Compound  Space group  Case  Theory  Theoretical band gap [eV]  measured
rhombohedral PdPtNi₂  R3̄m  -  DFT-PBE  0.00  -
hexagonal LaAgO₂  P6₃/mmc  pressure: 10 GPa  HSE06@PBE  4.27  -
cubic K₃TeF  Pm3̄m  ε_biax = -1.2% in the (001) plane  DFT-PBEsol  2.49  -
Au4O3S3  C2  -  HSE06@PBE  1.16  -
orthorhombic ordered AlP₀.₂₅As₀.₇₅  Amm2  -  GW (G0W0 from PBEsol)  1.90  -
Pb2LaNbO6  Pmm2  -  DFT (r2SCAN)  2.06  -
trigonal ordered Ge₀.₆₂₅Si₀.₃₇₅  P3m1  -  HSE03  0.81  -
tetragonal Sc₂GaN₃  I4/mmm  -3.6% [001] uniaxial strain  GW (G0W0 from PBEsol)  1.38  -
cubic Pt₃Hg  Pm3̄m  ε_biax = +1.6% in the (111) plane, all other strains zero  SCAN  0.00  -
chalcopyrite AgAlSe₂  I4̄2d  -  DFT (LDA)  0.85  band gap 2.55 eV (chalcopyrite)
rhombohedral MoCuAl₁₀  R3̄  -  DFT-PBEsol  0.00  -
monoclinic MgZrO₃  C2/m  -  B3LYP  5.98  -